Computed values

According to r2SCAN meta-GGA, a stack with a mixed oxide of vanadium (50%) and yttrium (50%) between amorphous SiO2 and amorphous HfO2 (remark: a learned potential made the glass) has a thickness increment Δt of 3.12 angstrom and a (E − E_crystalline oxide) per cation of -0.210 eV.
At the r2SCAN meta-GGA level, VZn2 (space group #139) shows a formation enthalpy of -0.12 eV/atom.
According to r²SCAN+rVV10 with HSE06 band edges, a film of cubic TiN(100) on cubic ErNiSb(110) (remark: this method failed a lab check: a barrier's change between two metals on one substrate; 4f levels left out) has an n-type Schottky barrier of 0.354 eV and a p-type Schottky barrier of 0.0431 eV.
At the r²SCAN+rVV10 level, monolayer GeS on In(101) shows a work of separation without relaxation of 0.490 J m-2, an equilibrium interlayer distance deq of 3.06 angstrom, a work function Φ of the contact of 3.95 eV and a sheet-induced vacuum level shift of 0.187 eV.
At the r²SCAN+rVV10 level, the cubic CoSi2(111)/rhombohedral Bi(0001) interface shows an interfacial work of separation of 0.806 J m-2, a smallest cross-interface atomic separation of 2.74 angstrom and a contact potential Vc of 1.08 eV.
At the r²SCAN+rVV10 level, the L12 NbRh3(100)/cubic TiN(100) interface shows an interfacial work of separation of 2.63 J m-2, a smallest cross-interface atomic separation of 2.29 angstrom and a contact potential Vc of 1.85 eV.
At the r²SCAN+rVV10 level, the cubic FeRh(110)/ferroelectric orthorhombic HfO2(110) interface (remark: this method failed a lab check: work of separation) shows an interfacial work of separation of 1.90 J m-2.
At the r²SCAN+rVV10 level, P42/nmc ZrO2(101) on Pnma CaSc2O4(100) shows an interfacial work of separation of 1.10 J m-2, a smallest cross-interface atomic separation of 2.03 angstrom and an interfacial dipole shift of 1.47 eV.
At the r²SCAN+rVV10 with HSE06 band edges level, tetragonal CuInSe2(101) deposited on hexagonal Al5C3N(0001) shows a valence-band offset (CuInSe2 minus Al5C3N) of 0.0447 eV and a conduction-band offset (CuInSe2 minus Al5C3N) of -1.51 eV.
At the r2SCAN meta-GGA level, a stack with a mixed oxide of neodymium (75%) and gallium (25%) between amorphous SiO2 and amorphous HfO2 (remark: a learned potential made the glass) shows a ΔVth of -0.535 V, a thickness increment Δt of 2.54 angstrom and a (E − E_crystalline oxide) per cation of -0.265 eV.
According to r²SCAN+rVV10, the L-Mg2NF(001)/cuprite Cu2O(110) interface has a smallest cross-interface atomic separation of 1.86 angstrom.
According to r²SCAN+rVV10 with HSE06 band edges, tetragonal Sr2ZnN2(001) deposited on cubic InP(100) has a valence-band offset (Sr2ZnN2 minus InP) of 0.371 eV and a conduction-band offset (Sr2ZnN2 minus InP) of 0.610 eV.
At the r²SCAN+rVV10 level, the tetragonal Zr2Si(211)/α-Al(110) interface shows an interfacial work of separation of 2.74 J m-2, a smallest cross-interface atomic separation of 2.52 angstrom and a contact potential Vc of -0.109 eV.
At the r²SCAN+rVV10 with HSE06 band edges level, P63/mmc La(0001) on Cmcm CaSO4(001) (remark: this method failed a lab check: a barrier's change between two metals on one substrate) shows an n-type Schottky barrier of 2.05 eV and a p-type Schottky barrier of 6.17 eV.
At the r²SCAN+rVV10 with HSE06 band edges level, P-3m1 Nd2O2Se(01-11) on Pmn21 Cu2MgSiS4(010) (remark: 4f levels left out) shows a valence-band offset (Nd2O2Se minus Cu2MgSiS4) of 0.136 eV and a conduction-band offset (Nd2O2Se minus Cu2MgSiS4) of 0.0110 eV.
According to r²SCAN+rVV10 with HSE06 band edges, tetragonal GeO2(100) deposited on tetragonal CdSnP2(110) has a valence-band offset (GeO2 minus CdSnP2) of -2.56 eV and a conduction-band offset (GeO2 minus CdSnP2) of -0.0115 eV.